Simulation summary

zincblende AlN (110) surface, 4.6 Å thick film / PBE / IP: 5.15 eV; vs experimental value: AlN (P63mc): ionisation energy = 9.5 eV (air-exposed epitaxial film, unchanged after sputter and anneal, synchrotron ARUPS)
rhombohedral CIn2S in #160 / PET-OMat-S (machine-learned potential) / Hill shear modulus: 31.19 GPa / Hill-averaged Young's modulus: 80.23 GPa / elastic stiffness coefficient c11: 125.1 GPa / elastic stiffness coefficient c12: 45.00 GPa / elastic stiffness coefficient c13: 27.89 GPa / elastic stiffness coefficient c33: 113.9 GPa